β-Ga2O3:H (C2/m) with [H] = 1.6×10²¹ cm⁻³ (2.78% of the O sites), periodic array of neutral dopants, site beside 3 Ga (1 of them tetrahedral), at the undoped r2SCAN lattice, site symmetry m; DFT (r2SCAN) (remark: not checked against measurements; another form is close in energy, and other methods may prefer it); mean bond distance between the hydrogen atom and its first neighbours 2.054 angstrom; min. NN distance of H 1.617 angstrom; longest first-neighbour distance around the hydrogen atom 2.272 angstrom; shift of H away from its nominal lattice site 0.23 angstrom; mean undoped-host bond length at the substitution site 1.909 angstrom; mean Δa/a_0 (free cell) 0.326 %